Calculations on O3 adsorbed on GaN(0001), with three Cl for every four top Ga atoms (coverage 0.95 per nm², intact) with rev-vdW-DF2//r2SCAN+rVV10 (remark: not checked against measurements; distant slab atoms move, so it may depend on the cell's size; the slab has an unscreened polarization field; at best metastable, as a reacted form is lower in r2SCAN+rVV10) yield a ΔE_ads (negative means binding) of -0.16 eV.
Calculations on Rh(CH2CHCH2)(CO)2* on Al/Rh-terminated RhAl(110) precovered with 5.9 CH3/nm² (1.01 nm² surface supercell) with r2SCAN+rVV10//rev-vdW-DF2 (remark: the same calculation in rev-vdW-DF2 missed its lab check on clean surfaces) yield a binding energy to the surface (negative if bound) of -2.67 eV and a shift in adsorption energy vs. the clean surface (positive if weaker) of 0.66 eV.
With binary-encounter-Bethe (BEB) theory on G0W0 levels//ωB97X-D3(BJ), we obtain for gaseous Zn(OiPr) (name: isopropoxozinc) (remark: not checked against measurements) an incident electron energy at maximum ionization cross section of 81 eV.
Calculations on As_Si-Ni_i in elemental silicon (Si) (spin state with total moment 0 μB for defect charge +1 and 1 μB for defect charge 0) with DD-r2SCAN (remark: the pair isn't bound at some charges; depends on the cell's size; such barriers missed their lab check, and real ones can be far lower) yield a Marcus electron-capture barrier, q = +1 of 0.13 eV.
With PBEsol on r2SCAN geometries, we obtain for substitutional Si on the W site in amorphous W50Si20N30 (site-averaged) (remark: not checked against measurements; a learned potential made the glass) a substitutional formation energy referenced to bulk Si and bulk W of 0.33 eV.
With HSE06, we obtain for Mn on Al's site in GaAlSb2 in P-4m2 (an ordered alloy) (remark: this method missed its lab check) a most positive stable charge state of 0.00 e and a q_min (lowest stable charge state) of -1 e.
Calculations on an In atom (bonded to 6 O; 2.79 Å from the defect) at an O vacancy (charge +2; the missing O was bonded to 1 In and 2 Ga; nearest metals Ga at 2.0 Å, In at 2.1 Å, In at 2.8 Å, Ga at 3.0 Å and Ga at 3.1 Å) in non-crystalline InGaZnO4 formed by cooling at 270 kelvin per picosecond with r²SCAN (remark: such values missed their lab check, which had only other elements; a learned potential made the glass) yield a ¹¹⁵In nuclear quadrupole coupling constant (C_Q) of 54 MHz and an asymmetry parameter η of the electric field gradient tensor of 0.81.
Calculations on an N atom (in C4H12NSi; bonded to 2 C and Si; accepting an H bond from O) of the adsorbed product of the step O-H* + SiH2(NEt2)2 → O-SiH2(NEt2)* + HNEt2 on dimerized Ge(100) (2×1) fully covered by OH/H pairs, one per dimer, with the OH groups in line along one side of the row (adsorbed at a surface density of 0.78 × 10¹⁴ per cm²) with HSE06 ΔSCF on r2SCAN+rVV10 geometries (remark: its lab check passed, but had no case like this; the product may have lower forms) yield a BE(N 1s) relative to E_vac of the surface prior to adsorption (single-line experimental calibration) of 403.31 eV.
With r2SCAN+rVV10 + harmonic transition-state theory on rescaled r2SCAN geometries and vibrations, we obtain for migration of the helium interstitial in vanadium disilicide (VSi2) in P6222, hexagonal (∥ [001], fastest axis) (remark: not checked against measurements; rough, as the barrier is comparable to kT; most of the impurity would be trapped at vacancies, so a measured diffusivity would be lower; reaching this path from the most stable site may cost more) a log₁₀ D (D in m²/s) at 100 °C of -7.9, a log₁₀ D (D in m²/s) at 400 °C of -7.3, a log₁₀ D (D in m²/s) at 800 °C of -7.1, an Arrhenius activation energy Ea of diffusion at 400 °C of 0.09 eV and a base-10 logarithm of the Arrhenius prefactor for diffusion in m²/s at 400 °C of -6.6.
Calculations on loss of one H atom from adsorbed AlH2I to the surface, forming AlHI* and H*, on Al-terminated NiAl(100) with r2SCAN+rVV10//rev-vdW-DF2 (remark: the same calculation in rev-vdW-DF2 missed its lab check) yield an activation barrier relative to the adsorbed reactant of 0.59 eV and an energy of the activated complex relative to the reactant in the gas phase of -2.58 eV.
With r2SCAN with HSE06 band edges, we obtain for the point defect Ba_Al in Ga7AlAs8 in F-43m, cubic (ordered alloy) (remark: this method missed its lab check) a most positive stable charge state of 1 e and a q_min (lowest stable charge state) of -1 e.
Calculations on the etch step (*NH)2(*O)SiF + HF(g) + H2O(g) → (*NH)2SiF2 + *OH + H2O(g) (HF breaking the Si-O back bond, with H2O as the proton's relay) on amorphous Si2N2O terminated with 1.7 NH2, 3.4 OH and 3.4 NH groups per nm² (Si site with initial bond lengths Si–F 1.59 Å, Si–O 1.64 Å, Si–N 1.69 and 1.71 Å, 1.64 Å bond cleaved, 1.18 nm² cell) with rev-vdW-DF2//r2SCAN+rVV10 (remark: r2SCAN+rVV10 missed its lab check on barriers; a lower path may exist; a proton is already shared or passed in the adsorbed state; its edge-sharing tetrahedra may be unusually reactive; one patch of a glass that a learned potential made; one site of one small amorphous model; the surface is metastable, as it has a lower form) yield a reaction barrier measured from the adsorbed initial state of 2.26 eV.
With r2SCAN+rVV10, we obtain for a parallel MoSi2N4 bilayer sliding from AbBcBbA BcCaCcB to AbBcBbA CaAbAaC stacking (anion sites in capitals, lowest plane first, at a biaxial strain of +4%) (remark: not checked against measurements) a Frenkel-Kontorova shear soliton energy of 1.775 eV/nm, a γDW (tensile, Frenkel-Kontorova) of 2.834 eV/nm and a domain wall width w_tensile (FK model) of 9.79 nm.
Calculations on gaseous Sb(OH)(OiPr)2 (name: hydroxodiisopropoxoantimony) with binary-encounter-Bethe (BEB) theory on G0W0 levels//ωB97X-D3(BJ) (remark: not checked against measurements) yield an incident electron energy at maximum ionization cross section of 77 eV.
Calculations on an O atom (bonded to 3 In; 3.70 Å from the defect) at an O vacancy holding two H (charge 0; as two H on metals; the missing O was bonded to 4 In; nearest metals In at 1.9 Å, In at 2.1 Å, In at 2.4 Å, In at 2.6 Å and In at 3.4 Å) in amorphous indium-zinc oxide (2:1 In:Zn) with HSE06 on r2SCAN geometries (remark: such values missed their lab check; a learned potential made the glass) yield a ¹⁷O quadrupolar coupling constant C_Q of 3.84 MHz.
Calculations on the gas-phase reaction MgCp(OtBu) → MgCp + OtBu with a collision-limit estimate on PBE0-D3(BJ) (remark: not checked against measurements) yield an upper bound on log10(k∞/s⁻¹) at 200 °C of -23.7, an upper bound on log10(k∞/s⁻¹) at 300 °C of -16.4 and an upper bound on log10(k∞/s⁻¹) at 400 °C of -11.2.